When [Sr(HSO4)(H2O)7]⁺ in aqueous solution (square antiprismatic, singlet, ligand bound by 1 sulfuryl O, protonated at sulfuryl O; ligand, in any protonation state: sulfate) is calculated with ωB97M-V/SMD//B3LYP-D4 with no outer waters, the Wiberg bond order from Sr to the ligand's sulphuryl O is 0.06, the smallest Sr–O(water) Wiberg bond index (WBI) is 0.04 and the max. WBI(Sr–OH2) is 0.05.